Calculated properties

bare NiAl(110), surface Ni atom (bonded to H, 6 Al and 4 Ni; 0.2 Å below the adsorbate-free surface's top heavy atom; one of 2 alike) beside reacted SiH(NMe2)3 (split into C6H18N3Si (on Al and Ni) and H (on Ni)), coverage 1.08 per nm²
functional: r²SCAN on r²SCAN+rVV10 geometries
remark: other products may be lower
Bader charge of Ni (ground state): -1.40 e
Bader charge of Ni (with the core hole, counting its charge): -0.62 e

clean NiSi(010) surface (indexed in Pnma with b as the shortest axis), surface Ni atom (bonded to 4 Si, and to C of the adsorbate; 0.3 Å above the adsorbate-free surface's top heavy atom) beside intact adsorbed CO, adsorption density 0.89 nm⁻²
functional: r²SCAN on r²SCAN+rVV10 geometries
remark: the thin slab distorts; the surface is metastable, as it has a lower form
Bader charge of Ni (ground state): -0.26 e
Bader charge of Ni (with the core hole, counting its charge): 0.04 e